r2SCAN+rVV10 gives a shorted capacitor of wurtzite Al0.67Sc0.33N (0001) on Ti-ended TiN(111) and under Ru(0001) (8 cation planes thick, ordered alloy with zigzag chains of the rarer cation, rock-salt TiN and hcp Ru strained to fit the film, abrupt single-domain model, polarized toward the top interface, at the interface that the polarization points away from) (remark: not checked against measurements; the bottom electrode is strained by up to 5.6%) an areal density of contacts from the film's Sc to the electrode's Ti of 14.5 per nm², a shortest length of contacts from the film's Sc to the electrode's Ti of 2.69 Å and a mean length of contacts from the film's Sc to the electrode's Ti of 3.18 Å.